La0.5Y0.5Al0.5Sc0.5O3/SrGeO3 on SrTiO3(001); a dielectric-dependent hybrid + SOC (remark: this method failed a lab check: barrier for electrons); band offset CBM(second layer) − CBM(first layer) -4.370 eV